DFT results

| Compound | Symmetry | Theory | Result |
|---|---|---|---|
| C₃H₁₀Mn₂N₂Se₂ | Cmc2₁ | r2SCAN+rVV10 | hole effective mass along c 4.0 m0; hole effective mass along the b axis 12 m0 |
| BaSn₂F₆ | C2/c | r²SCAN | effective mass of holes at 14° to the bc-plane normal 1.9 m0; hole effective mass along the b axis 5.6 m0; mh* (14° from c) 5.9 m0 |
| Ca4Te3Br2 | C2/m | r2SCAN+rVV10 | hole effective mass along the b axis 0.35 m0; a-axis hole mass mh,a 1.1 m0; out-of-plane hole effective mass (⊥ ab) 8.2 m0 |
| NaTlCa₂F₈ | Pmmm | r²SCAN | hole effective mass along the b axis 1.0 m0 |
| CrV2(PO4)3 | C2/c | r2SCAN+U | hole effective mass along the b axis 9.7 m0; hole effective mass at 24° from the normal to the ab plane 19 m0 |
| Ag2FeSiS4 | Pc | r²SCAN | hole effective mass along the b axis 3.5 m0; effective mass of holes at 4° to the bc-plane normal 15 m0; mh* (4° from c) 21 m0 |
| ZnAlON | Pmc2₁ | r²SCAN | a-axis hole mass mh,a 0.39 m0; hole effective mass along c 3.3 m0; hole effective mass along the b axis 40 m0 |
| Mg₃SnSe₄ | I4̄2m | r2SCAN+rVV10 | valence-band hole effective mass within the ab plane 0.57 m0; hole effective mass along c 13 m0 |